Task: estimate the r²SCAN+rVV10 result for MoCl5 adsorbed on a full inhibitor layer of (dimethylamino)dimethyl(octyl)silane (bound by SiMe2(nOct)(NMe2) + H* → SiC10H23* + C2H7N; 2.8 per nm²) on amorphous SiO2 with 4.1×10¹⁴ OH/cm² (1.45 nm² periodic slab model) (remark: not checked against measurements; one patch of a glass that a learned potential made; the slab has a lower form).
Answer: energy of molecular adsorption, with negative values meaning bound -0.83 eV